Calculated properties

We ran HSE06 on BaZn2Ti2O7 (Imm2, No. 44) and found that its calculated bandgap energy is 4.0 eV.
When C14H11Br2N (P21) is calculated with HSE06, the calculated bandgap energy is 3.5 eV.
We ran HSE06 on BaAg2GeTeS3 (P1, No. 1) and found that its calculated bandgap energy is 1.3 eV.
When C12H11NO3S2 (P-1, No. 2) is calculated with HSE06, the calculated bandgap energy is 1.8 eV.